{"compound": "MgIn2Te4", "space_group": "I-4", "system": "temperature: 500, grain: 20", "method": "DFT-r2SCAN", "lattice thermal conductivity along c at 500 K by the Boltzmann equation in r2SCAN [W/(m K)]": 2.05}